Computed values

| compound | system | functional | remark | result |
|---|---|---|---|---|
| 4H-SiC (P63mc) doped with lead to 1.3×10²¹ cm⁻³ (2.78% of the carbon sites) | periodic array of neutral dopants, site beside 4 Si (hexagonal), at the undoped r2SCAN lattice, a competing form, moved to the site beside 4 Si (quasi-cubic), site symmetry 3m | r2SCAN meta-GGA | not checked against measurements | energy above the most stable configuration (3m site symmetry) 0.06 eV; average first-shell distance around lead 2.293 Å; shortest nearest-neighbour bond length at the lead atom 2.292 Å; length of the longest bond between lead and its nearest neighbours 2.293 Å; shift of Pb away from its nominal lattice site 0.07 Å |
| W-doped InGaZnO4 (R3m, 4% of Ga sites, 4.9×10²⁰ cm⁻³) | crystal with Ga and Zn in separate layers, periodic array of neutral dopants, at the undoped r2SCAN lattice, a competing form, site symmetry m | r2SCAN meta-GGA | not checked against measurements | energy above the most stable configuration (3m site symmetry) 0.01 eV; average first-shell distance around tungsten 1.978 Å; shortest nearest-neighbour bond length at the tungsten atom 1.843 Å; length of the longest bond between tungsten and its nearest neighbours 2.021 Å; shift of W away from its nominal lattice site 0.27 Å; supercell magnetic moment per dopant atom 1.62 Bohr magnetons |